First-principles data

Within r²SCAN, Si incorporated on the Al sublattice (Si_Al) (site 2 of 3) in rhombohedral Ga4Al3As7 in R3m, No. 160 (1 in 9) is found to have a substitution energy E_sub of 2.20 eV.
Ga incorporated on the Hg sublattice (Ga_Hg) (next to 3 S and 1 Se) in monoclinic Hg2Zn3S2Se3 in Cm, No. 8 (1 in 6) was studied in SCAN (remark: doubtful: it includes the strain energy of another functional's geometry), where its substitution energy E_sub equals -0.42 eV.